DFT (PBEsol) gives magnesium lead sulfide (MgPbS2) in P4/mmm (remark: without LO-TO splitting) a maximum zone-center phonon frequency (no LO-TO splitting) of 206 cm⁻¹.

r2SCAN meta-GGA predicts that intermetallic CuIn2 in Fm-3m (remark: without LO-TO splitting) has a maximum zone-center phonon frequency (no LO-TO splitting) of 154 cm⁻¹.